First-principles data

r2SCAN run on Hf2Zr4Al3N3 in C2/c finished: electrons per atom (filled shells, N 2p) = 4.0, band centre from the Fermi level (filled shells, N 2p) = -5.42 eV